Calculated properties

Compound; Space group; Functional; Result
MgGa2Sn; P4/mmm; r2SCAN; "Sn 5p orbital occupancy per atom 2.7; band center ε_5p − EF of occupied Sn states -3.63 eV"
BaLaSn2; #63; r2SCAN; "Ba 5p orbital occupancy per atom 6.0; band center ε_5p − EF of occupied Ba states -14.20 eV; La 5d orbital occupancy per atom 2.2; band center ε_5d − EF of occupied La states -1.87 eV; La 4f orbital occupancy per atom 0.1; band center ε_4f − EF of occupied La states -1.48 eV"
Bi(AsF6)F2; #11; r2SCAN+rVV10; "Bi 6s orbital occupancy per atom 1.9; barycentre of the filled part of the Bi 6s band referenced to the valence band edge Ev -6.71 eV; Bi 6p orbital occupancy per atom 0.9; barycentre of the filled part of the Bi 6p band referenced to the valence band edge Ev -3.50 eV; As 4s orbital occupancy per atom 0.6; barycentre of the filled part of the As 4s band referenced to the valence band edge Ev -9.49 eV"
Ba3MnMo2O9; #5; r2SCAN+U; "Ba 5p orbital occupancy per atom 5.9; barycentre of the filled part of the Ba 5p band referenced to the valence band edge Ev -12.20 eV; Mn 3d orbital occupancy per atom 5.2; barycentre of the filled part of the Mn 3d band referenced to the valence band edge Ev -2.88 eV; Mo 4d orbital occupancy per atom 3.5; barycentre of the filled part of the Mo 4d band referenced to the valence band edge Ev -4.98 eV"
La3NiAl5; #189; r2SCAN; "Al 3p orbital occupancy per atom 2.2; band center ε_3p − EF of occupied Al states -2.33 eV"
Ba2V2Te2O11; #11; r2SCAN; "Te 5p orbital occupancy per atom 1.8; barycentre of the filled part of the Te 5p band referenced to the valence band edge Ev -4.14 eV; O 2p orbital occupancy per atom 4.9; barycentre of the filled part of the O 2p band referenced to the valence band edge Ev -2.17 eV"
AlOF; #92; r2SCAN; "Al 3p orbital occupancy per atom 0.6; barycentre of the filled part of the Al 3p band referenced to the valence band edge Ev -4.20 eV; O 2p orbital occupancy per atom 5.2; barycentre of the filled part of the O 2p band referenced to the valence band edge Ev -2.36 eV; F 2p orbital occupancy per atom 5.6; barycentre of the filled part of the F 2p band referenced to the valence band edge Ev -4.67 eV"
LaNiBN; #129; r2SCAN; "B 2p orbital occupancy per atom 2.2; band center ε_2p − EF of occupied B states -4.59 eV; N 2p orbital occupancy per atom 3.9; band center ε_2p − EF of occupied N states -4.32 eV"
BaAlSiH; #156; r2SCAN; "Ba 5p orbital occupancy per atom 6.0; barycentre of the filled part of the Ba 5p band referenced to the valence band edge Ev -13.04 eV; Al 3p orbital occupancy per atom 2.2; barycentre of the filled part of the Al 3p band referenced to the valence band edge Ev -3.38 eV; Si 3p orbital occupancy per atom 3.6; barycentre of the filled part of the Si 3p band referenced to the valence band edge Ev -1.43 eV"
Pd12Au6Sn; R-3; r2SCAN; "Pd 4d orbital occupancy per atom 9.4; band center ε_4d − EF of occupied Pd states -2.24 eV; Au 5d orbital occupancy per atom 9.7; band center ε_5d − EF of occupied Au states -4.01 eV; Sn 5s orbital occupancy per atom 1.3; band center ε_5s − EF of occupied Sn states -8.28 eV"
SrFeRhGe2; I-4m2; r2SCAN; "Fe 3d orbital occupancy per atom 6.7; band center ε_3d − EF of occupied Fe states -2.71 eV; Rh 4d orbital occupancy per atom 8.5; band center ε_4d − EF of occupied Rh states -2.82 eV; Ge 4s orbital occupancy per atom 1.5; band center ε_4s − EF of occupied Ge states -8.98 eV"
CuSb3(PO4)6; #146; r2SCAN; "Cu 3d orbital occupancy per atom 8.8; barycentre of the filled part of the Cu 3d band referenced to the valence band edge Ev -3.22 eV; Sb 5s orbital occupancy per atom 0.6; barycentre of the filled part of the Sb 5s band referenced to the valence band edge Ev -10.44 eV; Sb 5p orbital occupancy per atom 1.1; barycentre of the filled part of the Sb 5p band referenced to the valence band edge Ev -7.06 eV"
Ti2Rh3In2; #166; r2SCAN; "Ti 3d orbital occupancy per atom 2.7; band center ε_3d − EF of occupied Ti states -2.64 eV; Rh 4d orbital occupancy per atom 8.3; band center ε_4d − EF of occupied Rh states -3.14 eV; In 5s orbital occupancy per atom 1.1; band center ε_5s − EF of occupied In states -6.39 eV"
SrCa2Ag2; #139; r2SCAN; "Ag 4d orbital occupancy per atom 9.9; band center ε_4d − EF of occupied Ag states -4.99 eV"
Zr3CoGe3; C2/m; r2SCAN; "Zr 4d orbital occupancy per atom 3.1; band center ε_4d − EF of occupied Zr states -2.26 eV; Co 3d orbital occupancy per atom 7.9; band center ε_3d − EF of occupied Co states -1.84 eV; Ge 4s orbital occupancy per atom 1.3; band center ε_4s − EF of occupied Ge states -9.33 eV"
Fe4CoPtSi2; #115; r2SCAN; "Fe 3d orbital occupancy per atom 6.8; band center ε_3d − EF of occupied Fe states -2.73 eV; Co 3d orbital occupancy per atom 7.9; band center ε_3d − EF of occupied Co states -2.62 eV; Pt 5d orbital occupancy per atom 9.0; band center ε_5d − EF of occupied Pt states -4.98 eV"
Cs5RbF6; C2/m; r2SCAN; "Cs 5p orbital occupancy per atom 5.9; barycentre of the filled part of the Cs 5p band referenced to the valence band edge Ev -5.40 eV; Rb 4p orbital occupancy per atom 6.0; barycentre of the filled part of the Rb 4p band referenced to the valence band edge Ev -7.77 eV; F 2p orbital occupancy per atom 5.9; barycentre of the filled part of the F 2p band referenced to the valence band edge Ev -0.49 eV"
Sn2OF2; C2/m; r2SCAN+rVV10; "F 2p orbital occupancy per atom 5.6; barycentre of the filled part of the F 2p band referenced to the valence band edge Ev -4.99 eV"
RbYbZrF7; #63; r2SCAN; "Rb 4p orbital occupancy per atom 6.0; barycentre of the filled part of the Rb 4p band referenced to the valence band edge Ev -13.66 eV; Yb 5d orbital occupancy per atom 0.7; barycentre of the filled part of the Yb 5d band referenced to the valence band edge Ev -8.93 eV; Yb 4f orbital occupancy per atom 13.8; barycentre of the filled part of the Yb 4f band referenced to the valence band edge Ev -0.16 eV"
PdPt2As; #63; r2SCAN; "Pd 4d orbital occupancy per atom 9.3; band center ε_4d − EF of occupied Pd states -2.65 eV; Pt 5d orbital occupancy per atom 8.9; band center ε_5d − EF of occupied Pt states -3.51 eV; As 4s orbital occupancy per atom 1.6; band center ε_4s − EF of occupied As states -12.57 eV"
tavorite-type LiFe(SO4)F; -; r2SCAN+U; "F 2p orbital occupancy per atom 5.8; barycentre of the filled part of the F 2p band referenced to the valence band edge Ev -5.31 eV"
Ca3Ag3P; #63; r2SCAN; "Ag 4d orbital occupancy per atom 9.9; band center ε_4d − EF of occupied Ag states -4.88 eV; P 3p orbital occupancy per atom 5.0; band center ε_3p − EF of occupied P states -2.50 eV"
Ti4In2CN; #164; r2SCAN; "C 2p orbital occupancy per atom 3.4; band center ε_2p − EF of occupied C states -3.63 eV; N 2p orbital occupancy per atom 4.1; band center ε_2p − EF of occupied N states -5.68 eV"
FeVTe4; #31; r2SCAN+rVV10; "Te 5p orbital occupancy per atom 4.3; band center ε_5p − EF of occupied Te states -3.18 eV"